Computed values

- orthorhombic Zn3MgCsAs3 [Pmm2]: PET-MAD-S 1.6 (machine-learned potential) shear modulus (Hill average) 22.78 GPa, Young's modulus (Hill average) 56.26 GPa, Poisson's ratio (Hill average) 0.235, longitudinal speed of sound in a polycrystal 3.625 km/s, transverse speed of sound in a polycrystal 2.134 km/s, elastic Debye temperature 244.1 K
- hexagonal WMnN2 [P63/mmc]: WC magnetic moment 0.64 μB/atom
- orthorhombic SnCu2Te3 [Imm2]: HSE volume 29.0 Å³/atom
- Mn3Co4Ga [P4/mmm]: BLYP (remark: doubtful: it includes the strain energy of another functional's geometry) formation energy -0.02 eV/atom